First-principles data

Formula	Space group	Theory	Magnetization M [μB per atom]
NaTh2B3N6	P-1	r²SCAN+rVV10	0.00
MnCoNi2Be2	P4mm	r²SCAN	0.13